DFT results

Formula, Case, Theory, Remark, E_TS − E(gas-phase reactant) [eV]
the reaction H2O* → OH* + H* on Mo(110) precovered with 5.3 Cl per nm², 1.12 nm² cell, rev-vdW-DF2, this method missed its lab check on clean surfaces' barriers; any barrier to entering the layer is left out, 0.15
the reaction H2O2* → 2 OH* on Rh(111) precovered with 9.9 CO per nm², 1.01 nm² cell, r2SCAN+rVV10//rev-vdW-DF2, the same calculation in rev-vdW-DF2 missed its lab check on clean surfaces' barriers; any barrier to entering the layer is left out; the slab's lower magnetic state isn't used, -0.83
reaction Ir(cod)(Cp)* → Ir(cod)* + (Cp)* on Ir(111) precovered with 1.2 (Cp) per nm², "1.61 nm² cell, cod: 1,5-cyclooctadiene", rev-vdW-DF2, this method missed its lab check on clean surfaces' barriers; any barrier to entering the layer is left out; DFT didn't follow the whole path, 0.06
the reaction CH3CH2OH* → CH2CH2OH* + H* on Ru(0001) precovered with 1.9 (Cp) per nm², 1.59 nm² cell, r2SCAN+rVV10//rev-vdW-DF2, the same calculation in rev-vdW-DF2 missed its lab check on clean surfaces' barriers; any barrier to entering the layer is left out, -0.15
reaction Ni(Me-amd)2* → Ni(CH3NC(CH3)NCH2)(Me-amd)* + H* on Al/Ni-terminated NiAl(110) precovered with 21.9 Ni per nm², "1.64 nm² cell, Me-amd: N,N'-dimethylacetamidinate", RPBE//rev-vdW-DF2, the program warned about an electronic state, -0.48